Calculated properties

We ran DFT (r2SCAN) on cubic Ti3CuSr4O12 [Im-3m, #229] and found that its Curie Weiss temperature is 144 K. We ran DFT (r2SCAN) on recoil-free γ-ray resonance absorption by iridium-193 in orthorhombic IrRh5Ti2 [Amm2, #38] and found that its quadrupole splitting (Ir) is -0.83 mm/s, its field gradient Vzz (Ir) is -5.32 ×10²¹ V/m² and its field gradient's asymmetry (Ir) is 0.24. We ran r2SCAN+rVV10 on 1T-Gd2CCl2 [P-3m1] and found that its rms displacement at 298 K (Gd, perpendicular to c) is 0.074 Å. We ran DFT (r2SCAN) on triclinic VCr4KSe8 [P-1, #2] and found that its volume is 21.9 Å³ per atom. We ran r2SCAN with spin–orbit coupling on orthorhombic PtPd5Fe6 [Immm, #71] and found that its magnetic anisotropy constant is 2.38 MJ/m³, its magnetic anisotropy energy is 0.41 meV per magnetic atom, its magnetic anisotropy field is 4.0 T, its magnetic hardness parameter is 1.16 and its bound on the energy product is 444 kJ/m³. We ran hybrid DFT (HSE06) on SrGaF6 [Fm-3m] and found that its sizes of the largest moments within atomic spheres (F) is 0.17 μB. When hexagonal MoAt3 [P6_3/mcm, #193] is calculated with DFT (r2SCAN) (remark: With all its spins parallel, the crystal lies 187 meV per spin above this order in r2SCAN+rVV10, which is far more than in the model. So its spins don't follow the model, and none of these values can be relied on), the mean field temperature is 401 K and the Curie Weiss temperature is -199 K. When orthorhombic CuNi2Ba2N2 [Cmce, #64] is calculated with DFT (r2SCAN), the energy above hull is 53 meV/atom. When monoclinic Ga2Ba4O [P2_1/m, #11] is calculated with r2SCAN+rVV10, the resistivity times mean free path along worst axis is 65.6 ×10⁻¹⁶ Ω m² and the spin polarisation of current is -7 %. We ran DFT (r2SCAN) on cubic IrRhSr6Ba2 [Fm-3m, #225] and found that its field gradient Vzz (Ir) is 0.00 ×10²¹ V/m². We ran r2SCAN+rVV10 with HSE06 band edges on P63/mmc SrCuAs(0001) on Pnma BiF3(100) and found that its conduction offset (film less substrate) is -0.72 eV. When recoil-free γ-ray resonance absorption by gold-197 in orthorhombic AuCuNi [Cmcm, #63] is calculated with DFT (r2SCAN), the quadrupole splitting (Au) is 0.54 mm/s, the field gradient Vzz (Au) is 5.03 ×10²¹ V/m² and the field gradient's asymmetry (Au) is 0.36. We ran r2SCAN with HSE06 band edges on a Sb-on-Ge substitution (Sb_Ge) in post-perovskite MgGeO3 (at the chemical potential limit most favorable to the defect) (remark: further charges may be stable) and found that its formation energy with Fermi level in mid gap is 0.09 eV. When Ni on W's site in Sr2CaWO6 [P21/c] (in the growth that favours it most) is calculated with r2SCAN with HSE06 band edges (remark: further charges may be stable), the formation energy with Fermi level in mid gap is 1.16 eV. When monoclinic InHgTlCl4 [C2/m, #12] is calculated with r2SCAN+rVV10, the field gradient Vzz (Hg) is -2.29 ×10²¹ V/m², the field gradient's asymmetry (Hg) is 0.10, the quadrupole coupling size (Hg) is 21.5 MHz and the highest NQR line (Hg) is 10.7 MHz. When rhombohedral NpBi3Rb3S8 [R-3m, #166] is calculated with r2SCAN+rVV10, the energy above hull is 2 meV/atom. We ran r2SCAN with spin–orbit coupling on monoclinic AuRbCl4 [C2/c, #15] (remark: The holes are so heavy that they may hop rather than move in bands, which the calculation assumes) and found that its undoped conductivity over relaxation time (best conducting, 900 K) is 4.2e-05 ×10¹⁸ per Ω m s, its undoped conductivity over relaxation time (second, 900 K) is 2.3e-05 ×10¹⁸ per Ω m s and its undoped conductivity over relaxation time (third, 900 K) is 7.6e-06 ×10¹⁸ per Ω m s. When a W-on-Ta substitution (W_Ta) in orthorhombic TaCsB2O6 [Pmn2_1, #31] is calculated with r2SCAN with HSE06 band edges, the transition level above valence band (+1/0) is 4.03 eV, the transition level below conduction band (+1/0) is 0.91 eV, the transition level above valence band (0/-1) is 4.30 eV and the transition level below conduction band (0/-1) is 0.63 eV. When the 197Au Mössbauer spectrum of LaCuAuSn2 [P4/nmm] is calculated with DFT (r2SCAN), the quadrupole splitting (Au) is -1.10 mm/s, the field gradient Vzz (Au) is -10.3 ×10²¹ V/m² and the field gradient's asymmetry (Au) is 0.00. When orthorhombic Ir2Eu2GeC [Immm, #71] is calculated with DFT (r2SCAN), the field gradient Vzz (Ir) is -45.2 ×10²¹ V/m² and the field gradient's asymmetry (Ir) is 0.64. When orthorhombic TiCaN2 [Pmmn, #59] is calculated with GW (G0W0@r2SCAN), the computed band gap is 1.83 eV. We ran r2SCAN with spin–orbit coupling on trigonal VTa2Te2Se4 [P3m1, #156] and found that its orbital moments (spins along a, V) is 0.031 μB. When monoclinic VYO3 [P2_1/c, #14] is calculated with r2SCAN+U, the net moment is 0.00 μB per atom. We ran GW (G0W0@r2SCAN) on BaTiF6 [R-3m] and found that its computed least direct gap is 8.61 eV, its computed band gap with spin-orbit coupling is 8.49 eV and its computed least direct gap with spin-orbit coupling is 8.61 eV. When hexagonal InAu2Sr [P6_3/mmc, #194] is calculated with DFT (r2SCAN), the quadrupole coupling size (Au) is 206 MHz and the highest NQR line (Au) is 103 MHz. When orthorhombic RhNiCoTa [Pmmm, #47] is calculated with r2SCAN with spin–orbit coupling, the magnetic anisotropy constant is 0.0002 MJ/m³ and the magnetic anisotropy energy is 0.0001 meV per magnetic atom. We ran r2SCAN+rVV10 on monoclinic NpTl2S2Cl2 [C2/m, #12] and found that its sizes of spin moments (with spin-orbit coupling, Np) is 2.72 μB. When recoil-free γ-ray resonance absorption by gold-197 in orthorhombic AuCa [Pnma, #62] is calculated with DFT (r2SCAN), the quadrupole splitting (Au) is 1.49 mm/s, the field gradient Vzz (Au) is 13.2 ×10²¹ V/m² and the field gradient's asymmetry (Au) is 0.63. When the 197Au Mössbauer spectrum of AgAuI2Cl2 [C2/c] is calculated with r2SCAN+rVV10, the quadrupole splitting (Au) is -0.72 mm/s, the field gradient Vzz (Au) is -6.77 ×10²¹ V/m² and the field gradient's asymmetry (Au) is 0.16. We ran DFT (r2SCAN) on the 197Au Mössbauer spectrum of Y3PtAgAuIn3 [P-6] and found that its quadrupole splitting (Au) is 2.72 mm/s, its field gradient Vzz (Au) is 25.6 ×10²¹ V/m² and its field gradient's asymmetry (Au) is 0.00. When monoclinic Nb2TiO7 [Cm, #8] is calculated with r2SCAN with spin–orbit coupling (remark: The holes are so heavy that they may hop rather than move in bands, which the calculation assumes), the undoped conductivity over relaxation time (best conducting, 900 K) is 0.00020 ×10¹⁸ per Ω m s, the undoped conductivity over relaxation time (second, 900 K) is 4.1e-05 ×10¹⁸ per Ω m s and the undoped conductivity over relaxation time (third, 900 K) is 1.3e-05 ×10¹⁸ per Ω m s. We ran r2SCAN+rVV10 shifted to the HSE06 gap on monoclinic PaSr4N4 [C2/m, #12] and found that its refractive index at 589 nm (at 5° from b) is 2.93, its refractive index at 589 nm (at 13° from a) is 3.08 and its refractive index at 589 nm (at 43° from c) is 3.25.